Computed values

Within DFT-PBE, the (001) surface of open-framework Si (Si24) (space group Cmcm) (19.1 Å film, hydrogen-capped) is found to have a centre-to-centre vertical distance between the film's highest and lowest atoms other than hydrogen of 16.71 Å and a closest contact distance among atoms other than hydrogen of 2.349 Å.

Within DFT-PBEsol, a (001)-oriented diamond-cubic germanium surface (4.3 Å layer with hydrogen surface passivation) is found to have a centre-to-centre vertical distance between the film's highest and lowest atoms other than hydrogen of 2.757 Å and a closest contact distance among atoms other than hydrogen of 2.438 Å.

The (110) surface of Ge2Si3 (space group C2/m) (7.7 Å film, hydrogen-capped) was studied in DFT-PBEsol, where its centre-to-centre vertical distance between the film's highest and lowest atoms other than hydrogen equals 7.432 Å and its closest contact distance among atoms other than hydrogen equals 2.339 Å.

a (100)-oriented SnGeSi4 surface (space group Imm2) (6.0 Å layer with hydrogen surface passivation) was studied in DFT-PBE, where its centre-to-centre vertical distance between the film's highest and lowest atoms other than hydrogen equals 4.113 Å and its closest contact distance among atoms other than hydrogen equals 2.358 Å.

a (11-20)-oriented ordered Si0.5Ge0.5 surface (space group P3m1) (7.8 Å layer with hydrogen surface passivation) was studied in DFT-PBEsol, where its centre-to-centre vertical distance between the film's highest and lowest atoms other than hydrogen equals 5.977 Å and its closest contact distance among atoms other than hydrogen equals 2.351 Å.

Within DFT-PBEsol, a (110)-oriented surface of cubic diamond (carbon) (20.1 Å layer with hydrogen surface passivation) is found to have a centre-to-centre vertical distance between the film's highest and lowest atoms other than hydrogen of 18.82 Å and a closest contact distance among atoms other than hydrogen of 1.517 Å.

a (110)-oriented ordered Si0.5Sn0.5 surface (space group F-43m) (12.7 Å layer with hydrogen surface passivation) was studied in DFT-PBEsol, where its centre-to-centre vertical distance between the film's highest and lowest atoms other than hydrogen equals 10.54 Å and its closest contact distance among atoms other than hydrogen equals 2.577 Å.

a (110)-oriented α-elemental tin surface (4.7 Å layer with hydrogen surface passivation) was studied in DFT-PBE, where its centre-to-centre vertical distance between the film's highest and lowest atoms other than hydrogen equals 2.234 Å and its closest contact distance among atoms other than hydrogen equals 2.829 Å.

a (11-20)-oriented SnGe2 surface (space group P3m1) (6.4 Å layer with hydrogen surface passivation) was studied in DFT-PBE, where its centre-to-centre vertical distance between the film's highest and lowest atoms other than hydrogen equals 4.359 Å and its closest contact distance among atoms other than hydrogen equals 2.476 Å.

Within DFT-PBE, a (0001)-oriented ordered Sn0.5Ge0.5 surface (space group P-6m2) (7.2 Å layer with hydrogen surface passivation) is found to have a centre-to-centre vertical distance between the film's highest and lowest atoms other than hydrogen of 4.223 Å and a closest contact distance among atoms other than hydrogen of 2.503 Å.

a (11-20)-oriented SnSi2Ge3 surface (space group P3m1) (6.2 Å layer with hydrogen surface passivation) was studied in DFT-PBE, where its centre-to-centre vertical distance between the film's highest and lowest atoms other than hydrogen equals 4.371 Å and its closest contact distance among atoms other than hydrogen equals 2.414 Å.

a (010)-oriented ordered Sn0.25Si0.75 surface (space group Fmm2) (9.7 Å layer with hydrogen surface passivation) was studied in DFT-PBE, where its centre-to-centre vertical distance between the film's highest and lowest atoms other than hydrogen equals 8.366 Å and its closest contact distance among atoms other than hydrogen equals 2.370 Å.

The (100) surface of SnSi2 (space group C2/m) (6.2 Å film, hydrogen-capped) was studied in DFT-PBE, where its centre-to-centre vertical distance between the film's highest and lowest atoms other than hydrogen equals 3.980 Å and its closest contact distance among atoms other than hydrogen equals 2.357 Å.

Within DFT-PBE, the (110) surface of 3C-SiC (space group F-43m) (9.3 Å film, hydrogen-capped) is found to have a centre-to-centre vertical distance between the film's highest and lowest atoms other than hydrogen of 7.712 Å and a closest contact distance among atoms other than hydrogen of 1.875 Å.

Within DFT-PBE, the (100) surface of SnGe3 (space group Pmn21) (4.2 Å film, hydrogen-capped) is found to have a centre-to-centre vertical distance between the film's highest and lowest atoms other than hydrogen of 2.135 Å and a closest contact distance among atoms other than hydrogen of 2.455 Å.

a (110)-oriented ordered Sn0.25Si0.25Ge0.5 surface (space group I-42d) (6.3 Å layer with hydrogen surface passivation) was studied in DFT-PBE, where its centre-to-centre vertical distance between the film's highest and lowest atoms other than hydrogen equals 4.321 Å and its closest contact distance among atoms other than hydrogen equals 2.406 Å.